Computed values

Within r2SCAN+rVV10, the reaction Ga* + 3 F* + 2 Ga(NMe2)3(g) → Ga vacancy + 3 GaF(NMe2)2(g) at a top Ga atom (originally bonded to 5 F) on 5-fold site on the GaF<sub>3</sub>(01-12) surface (2.01 nm² supercell) (remark: this method missed its lab check on which materials etch) is found to have an overall reaction energy per atom removed of 4.06 eV.

An In atom (neighbours O at 2.05, 2.11, 2.16, 2.17 and 2.18 Å; nearest metal Zn at 3.06 Å; 2.52 Å from the defect) at interstitial H (charge +1; as a hydroxyl; nearest metals In at 2.5 Å, Ga at 2.7 Å, In at 2.7 Å, In at 2.8 Å and In at 3.1 Å) in amorphous In-Ga-Zn-O (In:Ga:Zn = 2:1:1) was studied in HSE06 ΔSCF on r2SCAN geometries (remark: not checked against measurements; a learned potential made the glass; without the cell's charged background, about 0.2 eV higher per unit of positive charge), where its core-level In 3d binding-energy shift (relative to its element's mean in the defect-free film) equals 0.59 eV.

The band of the symmetric N-H stretch of hydrogen-bonded NH2 bonded to Si (one mode per cell) at the reacting site after the step N-H* + Hf(MeCp)2Me(OMe) → N-Hf(MeCp)2(OMe)* + CH4 on β-Si<sub>3</sub>N<sub>4</sub>(0001) with 6.0 NH<sub>2</sub>/nm² and 6.0 NH/nm² (1.5 nm² surface cell) was studied in r2SCAN+rVV10 (remark: not checked against measurements; the product may have lower forms), where its infrared intensity (per cell, field normal to the surface) equals 0.6 km/mol.

An O atom (of a hydroxyl; neighbours Ga at 1.93 Å (which has 4 O), Zn at 2.06 Å (4 O), Zn at 2.23 Å (5 O); H at 0.995 Å; 0.99 Å from the defect) at an O vacancy holding two H (charge +2; as one H on metal and a hydroxyl; the missing O was bonded to 1 In, 1 Ga and 2 Zn; nearest metals In at 2.0 Å, Zn at 2.2 Å, Zn at 2.4 Å, Ga at 2.6 Å and Zn at 3.5 Å) in amorphous In-Ga-Zn-O (In:Ga:Zn = 1:1:2) was studied in r2SCAN ΔSCF (remark: a learned potential made the glass; includes a lasting rearrangement of the glass; without the cell's charged background, about 0.2 eV higher per unit of positive charge), where its core-level O 1s binding-energy shift (relative to its element's mean in the defect-free film) equals 1.79 eV.

CH3CO adsorbed on Ir(111) precovered with 7.8 CO per nm² (1.03 nm² cell) was studied in optB88-vdW//rev-vdW-DF2 (remark: the same calculation in rev-vdW-DF2 missed its lab check on clean surfaces; the layer rearranges into a higher form than its reference, and a lower one may exist), where its formation energy (against CH4(g), H2O(g) and H2(g)) equals 1.65 eV and its change in adsorption energy from the clean surface (positive if weaker) equals 0.42 eV.

Within r2SCAN with HSE06 band edges, yttrium-site ruthenium (Ru<sub>Y</sub>) in cubic Y<sub>2</sub>O<sub>3</sub> (Wyckoff 8a site, 6-fold coordinated by O, mean neighbour distance 2.28 Å) (remark: a charge may not be stable; the carriers may be the host's own; a further charge may be stable) is found to have a highest stable charge of 4 e and a lowest stable charge of -4 e.

a single Mo adatom on the Ta(110) surface whose outermost layer is one-quarter Si was studied in RPBE (remark: the same calculation in r2SCAN+rVV10 missed its lab check on metal adatoms; the added element's arrangement is assumed), where its adsorption energy from the free atom (negative if bound) equals -5.042 eV.

Within r2SCAN+rVV10, a C atom (bonded to 3 H and C) of intact adsorbed BuSH on bare Cu(111) (coverage 1.14 per nm²) is found to have a shortest bond length C-H of 1.09 Å, a longest bond length C-H of 1.10 Å, a bond length C-C of 1.52 Å and a height above the adsorbate-free surface's top heavy atom of 3.6 Å.

Within ωB97M-V//ωB97X-D3(BJ), the gas-phase reaction HN(CH3)2 + SiCl(OSiH3)3 → HCl + Si(OSiH3)3(N(CH3)2) (second reactant: a molecular model of a chloride; surface modeled: silica) (remark: not checked against measurements) is found to have a reaction enthalpy at 298 K of 24.6 kJ/mol, a Gibbs energy of reaction at 100 °C and 1 bar of 37.8 kJ/mol, a Gibbs energy of reaction at 200 °C and 1 bar of 41.1 kJ/mol, a Gibbs energy of reaction at 300 °C and 1 bar of 44.3 kJ/mol and a Gibbs energy of reaction at 400 °C and 1 bar of 47.3 kJ/mol.

one Cs atom on free-standing monolayer h-BN with a six-atom hole (one ring) whose 6 rim atoms each carry one H was studied in RPBE on r2SCAN+rVV10 geometries (remark: not checked against measurements), where its barrier to pass through the sheet from where it lands equals 2.60 eV.

monoclinic (P21/c) Hf0.5Zr0.5O2 with Fe on 6.25% of the cation sites and compensating vacancies on 1.56% of the O sites (stress-free, one quasi-random Hf15Zr15Fe2O63 cell) was studied in LDA (remark: not checked against measurements), where its mean optical permittivity equals 5.31.

Within ωB97M-V//ωB97X-D3(BJ), the gas-phase abstraction Ru(dmpd)2 + CH3 → Ru(CH3C(CH2)CHC(CH2)CH2)(dmpd) + CH4 (dmpd: 2,4-dimethylpentadienyl) (remark: this method missed its lab check on transition metals' reaction enthalpies) is found to have a reaction enthalpy at 298 K of -35.1 kJ/mol, a Gibbs energy of reaction at 100 °C and 1 bar of -37.9 kJ/mol, a Gibbs energy of reaction at 200 °C and 1 bar of -38.0 kJ/mol, a Gibbs energy of reaction at 300 °C and 1 bar of -37.8 kJ/mol and a Gibbs energy of reaction at 400 °C and 1 bar of -37.5 kJ/mol.

Within r2SCAN-D4//ωB97X-D3(BJ), the gas-phase dissociative electron attachment e⁻ + IrCp(C2Me2)(CO) → IrCp(CO)⁻ + MeC≡CMe (C2Me2: 2-butyne) (remark: not checked against measurements) is found to have a thermochemical threshold energy at 0 K of 0.95 eV.

An O atom (bonded to 3 Ga; 2.17 Å from the defect) at an O vacancy holding one H (charge -1; as H on metal; the missing O was bonded to 3 Ga; nearest metals Ga at 1.5 Å, Ga at 1.7 Å, Ga at 2.1 Å, Ga at 3.2 Å and Ga at 3.4 Å) in amorphous gallium zinc oxide with an atomic Ga:Zn ratio of 5:1 was studied in LAK on r2SCAN geometries (remark: such values missed their lab check; a learned potential made the glass; metals trap two of the electrons, and in HSE06 such forms are almost never as stable as charge +1), where its quadrupole coupling C_Q of ¹⁷O equals 3.37 MHz.

Within B2GP-PLYP-D3(BJ)//ωB97X-D3(BJ), the gas-phase electron-impact dissociative ionization e + GeF<sub>2</sub>Cl → GeFCl⁺ + F + 2e (remark: not checked against measurements) is found to have a thermochemical threshold energy at 0 K of 13.72 eV.

CH2CCH2 adsorbed on Pt(111) was studied in rev-vdW-DF2 (remark: this method missed its lab check on binding energies), where its harmonic free energy of adsorption at 10 Pa (200 °C) equals -1.04 eV, its harmonic free energy of adsorption at 10 Pa (300 °C) equals -0.76 eV and its harmonic free energy of adsorption at 10 Pa (400 °C) equals -0.49 eV.